barium mercury beryllium fluoride BaHgBe$_2$F$_8$ (space group C2/m) by r2SCAN → ΔH$_f$ -3.2 eV per atom
titanium cobalt germanide Ti$_4$Co$_7$Ge$_6$ (space group Im$\bar{3}$m) by r2SCAN → ΔH$_f$ -0.4 eV per atom